[DFT (PBEsol)] HfTiGe2O8 (space group I-4), (1,1) superlattice (remark: doubtful): mh* (harmonic average over directions) = 3.561 m_0